With AM05, we obtain for Mg4RhNi in I422 (remark: doubtful) a density of states within about 0.2 eV of the Fermi level of 0.459 states/eV per atom.
With PBE0, we obtain for HgBe4S5 in I-4m2 (-1% uniaxial strain along [110]) a calculated band gap of 3.82 eV.